With r2SCAN meta-GGA, we obtain for AlMg₂NaS₄ (I-42m) (biaxially strained by -1.2% in the (100) plane) (remark: without LO-TO splitting) a highest phonon wavenumber at q = 0 (without LO–TO splitting) of 448 cm-1. With PET-OMAD-S (machine-learned potential), we obtain for InAlO3 (R3m) (+0.5% uniaxial strain along [11-20]) a direction-averaged lattice contribution to the thermal conductivity at 300 K of 24.77 W/m-K, a 300 K lattice thermal conductivity (LTC) transverse to the c axis of 26.73 W/m-K, a c-axis κ_lat at 300 K of 20.86 W/m-K and a directionally averaged lattice thermal conductivity at 300 K without isotope scattering of 24.82 W/m-K.